Compound  Space group  Theory  Result
orthorhombic TcVLaB6  Imm2, no. 44  PBEsol  PBEsol temperature derivative of pressure at constant volume and 300 K 4.12 MPa/K
tetragonal RuLaPO  P4/nmm, no. 129  PBEsol  PBEsol temperature derivative of pressure at constant volume and 300 K 2.29 MPa/K; absolute value of the temperature derivative of pressure at constant volume and 300 K, calculated with PBEsol 2.29 MPa/K
niningerite (MgS)  -  PBEsol  PBEsol temperature derivative of pressure at constant volume and 300 K 3.63 MPa/K
SnNb2C MAX phase  P6_3/mmc, no. 194  PBEsol  PBEsol temperature derivative of pressure at constant volume and 300 K 3.61 MPa/K
α-ZrSi  Pnma, no. 62  PBEsol  PBEsol temperature derivative of pressure at constant volume and 300 K 3.22 MPa/K